DFT results

Task: estimate the DFT (r2SCAN) result for Sc₅ZrAu₄ (P4/mmm).
Answer: density of states at the Fermi energy 0.75 per eV per atom

Q: What does DFT (r2SCAN) give for LiN (Immm)?
A: The density of states at the Fermi energy is 0.18 per eV per atom.

Task: estimate the DFT (r2SCAN) result for Mg₁₄MnCu (P6̄m2).
Answer: density of states at the Fermi energy 0.37 per eV per atom

Q: What does DFT (r2SCAN) give for La₆Zn₂C (P2₁/c)?
A: The density of states at the Fermi energy is 0.76 per eV per atom.

Task: estimate the DFT (r2SCAN) result for Mg₂AgGa₇ (P4̄m2).
Answer: density of states at the Fermi energy 0.25 per eV per atom

Task: estimate the DFT (r2SCAN) result for Cu₃Ga₇Se₁₂ (Cm).
Answer: density of states at the Fermi energy 0.018 per eV per atom

Task: estimate the DFT (r2SCAN) result for V₂PdPt (P4/mmm).
Answer: density of states at the Fermi energy 0.91 per eV per atom

Q: What does r2SCAN+rVV10 give for CsFeScSe₃ (Cmcm)?
A: The density of states at the Fermi energy is 0.074 per eV per atom.